First-principles data

1. Fe6BSi2 (P31m): PBEsol+DMFT largest lasting moment of a d shell in the paramagnet 1.533 μB, largest instantaneous moment of a d shell 2.145 μB
2. Lu3NiPd2Pb3 (P-6): HSE06 hybrid DFT calculated band gap 0.00 eV
3. AgAl₇ (P4/mmm), neutral missing aluminum atom (V_Al) (site 1 of 4), supercell size: 32 atoms: r²SCAN+SOC density of states within about 0.4 eV of the Fermi level 0.363 states/eV per atom
4. hexagonal Ta₂N (P3̄1m), (101̄1) face, 13.4 Å thick: vdW-DF-cx (remark: doubtful: it includes the strain energy of another functional's geometry) surface energy 3.49 J/m²
5. LiBeAs (P63mc), (11-20) surface, 3.8 Å film: r2SCAN meta-GGA calculated smallest direct gap 1.411 eV
6. thortveitite-type In₂Ge₂O₇ (C2/m), tantalum substitutional on germanium (Ta_Ge), on 1 of 8 sublattice sites: HSE06 hybrid DFT (remark: doubtful: it includes the strain energy of another functional's geometry) substitution energy -2.41 eV
7. RhNi3Si2 (Pmc21), (010) surface, 6.9 Å film: HSE06 hybrid DFT density of states within about 0.2 eV of the Fermi level 0.239 states/eV per atom
8. Si₂Te₂I (P1̄), phosphorus substitutional on silicon (P_Si) (next to 1 Si and 3 Te), on 1 of 12 sublattice sites: rVV10 lattice constant a 6.937 Å, lattice constant b 7.493 Å, lattice constant c 7.690 Å, mean distance from the doped site to its 4 nearest neighbours 2.572 Å, change in volume per atom -1.084 %
9. Co₃PtNi₃ (P6₃/m), (0001) face, 4.1 Å thick: MACE-MPA-0 (machine-learned potential) surface energy 1.87 J/m²
10. ordered In₀.₂Ga₀.₄Al₀.₄N (Imm2), neutral indium on the gallium site (In_Ga), 30-atom supercell, elemental reference states: r2SCAN meta-GGA formation energy 1.44 eV
11. ordered Rb₀.₅K₀.₅SbS₂ (C2), (1 0 0) face, 19.0 Å thick: TASK electron affinity 2.25 eV
12. Ba2LaRh (P4/nmm), (100) surface, 6.1 Å film: r2SCAN meta-GGA calculated band gap 0.00 eV
13. UAs (Pm-3m), (110) surface, 9.8 Å film: DFT-LDA density of states within about 0.2 eV of the Fermi level 2.841 states/eV per atom, spin polarisation near the Fermi level 79.09 %, largest spin moment on one atom 2.378 μB
14. In₃Al₃PAs₅ (P1), neutral missing indium atom (V_In) (site 3 of 3), supercell size: 36 atoms: r2SCAN meta-GGA mean outward shift of the defect site's first shell of neighbours -0.310 Å, largest shift of a host atom 0.477 Å
15. ordered Mg₀.₂₅Zn₀.₇₅Pt (I4/mmm), tin substitutional on zinc (Sn_Zn) (next to 4 Mg and 8 Pt), on 1 of 15 sublattice sites: r2SCAN meta-GGA lattice constant a 4.066 Å, lattice constant c 14.16 Å, mean distance from the doped site to its 12 nearest neighbours 2.822 Å, change in volume per atom 1.378 %
16. La₄Pd₂Ag₅ (P2/m), (1 0 0) face, 14.8 Å thick: HISS (remark: doubtful: it includes the strain energy of another functional's geometry) surface energy 0.85 J/m²
17. Ir₅Co (Pm): PET-OMat-S (machine-learned potential) volume 14.1 Å³ per atom
18. ordered Mg₀.₂₅Hg₀.₂₅Zn₀.₅Te (P3m1), neutral missing zinc atom (V_Zn) (site 1 of 2), 32-atom supercell, elemental reference states: PET-OMat-S+D3(BJ) (machine-learned potential) formation energy 1.75 eV
19. RbNaCuSb (P2₁/m): GGA-PBEsol bulk modulus 24 GPa
20. V₂MoOs (Fm3̄m): PBEsol+DMFT largest lasting moment of a d shell in the paramagnet 0.095 μB, largest instantaneous moment of a d shell 1.783 μB, mass enhancement of the quasiparticles 1.130
21. CsLiTlBi (R3m): GGA-PBEsol volume 36.2 Å³ per atom
22. V₂MoS₆ (C2/m), isolated sheet, 1 ML: DFT-LDA work function 5.91 eV
23. GdV₆Sn₆ (P6/mmm), lead substitutional on tin (Pb_Sn) (6-fold site), on 1 of 18 sublattice sites: GGA-PBEsol lattice constant a 5.447 Å, lattice constant c 9.160 Å, mean distance from the doped site to its 6 nearest neighbours 2.794 Å, change in volume per atom 0.368 %
24. InGa₃BP₅ (R3m), (112̄0) face, 3.8 Å thick: PET-MAD-S 1.6+D3(BJ) (machine-learned potential) surface energy 0.65 J/m²
25. ordered MgGeSb₁.₅As₀.₅ (C2): HSE06 hybrid DFT energy of mixing from MgGeAs2 and MgGeSb2 in the I-42d structure 9.869 meV/atom
26. IrPdGe₂ (Pmn2₁): vdW-DF3-opt2 density of states within about 0.2 eV of the Fermi level 0.195 states/eV per atom
27. KScTe₂ (Cmcm): r2SCAN meta-GGA volume 32.7 Å³ per atom
28. GdSn2 (Cmcm), (010) surface, 8.1 Å film: WC density of states within about 0.2 eV of the Fermi level 0.800 states/eV per atom, spin polarisation near the Fermi level -34.19 %, largest spin moment on one atom 7.013 μB
29. W₂PtPd₃ (Pmm2): HSE06 hybrid DFT calculated band gap 0.00 eV
30. ordered Sc₀.₂Al₀.₈N (I4̄m2), strontium substitutional on scandium (Sr_Sc), on 1 of 5 sublattice sites: GGA-PBEsol net spin moment of the cell 1 μB, largest spin moment on one atom 0.127 μB
31. Sc₂S₃ (R3̄), zirconium substitutional on scandium (Zr_Sc) (site 1 of 3), on 1 of 12 sublattice sites: SCAN net spin moment of the cell 1 μB, largest spin moment on one atom 0.357 μB
32. In₂AlAs₃ (C222₁), (1 1 0) face, 5.6 Å thick: GGA-PBEsol (remark: doubtful: the cells may differ in a second way, such as a distortion that only some of them made, so their differences needn't come from the stated change) ionization potential 4.45 eV